When interstitial B in monoclinic HfO2 in P21/c (net spin 1 μB at charge 0 and 0 μB at charge -1) is calculated with r2SCAN (remark: one charge is never the lowest (negative U)), the generalized coordinate change ΔQ, charge states 0/-1 is 5.95 amu^½ Å and the largest atomic displacement between the 0 and -1 charge states is 0.73 Å.
When the point defect Pd$_{\mathrm{Si}}$ in β-Si$_3$N$_4$ (N↑ − N↓ equivalent to 1 μB at q = +1 and 2 μB at q = 0) is calculated with DD-r²SCAN (remark: the spin is unsure), the generalized coordinate change ΔQ, charge states +1/0 is 1.58 amu^½ Å and the largest atomic displacement between the +1 and 0 charge states is 0.16 Å.
We ran r2SCAN on the Se$_{\mathrm{Si}}$–O$_{\mathrm{i}}$ center in diamond cubic Si in #227 (N↑ − N↓ equivalent to 0 μB at q = +2 and 1 μB at q = +1) and found that its generalized coordinate change ΔQ, charge states +2/+1 is 0.70 amu^½ Å and its largest atomic displacement between the +2 and +1 charge states is 0.05 Å.
We ran DD-r²SCAN on C on Si's site next to interstitial H in 4H-SiC in P63mc (on the hexagonal site of Si, net spin 0 μB at charge +1 and 1 μB at charge 0, in a metastable form at charge +1) and found that its generalized coordinate change ΔQ, charge states +1/0 is 0.59 amu^½ Å and its largest atomic displacement between the +1 and 0 charge states is 0.06 Å.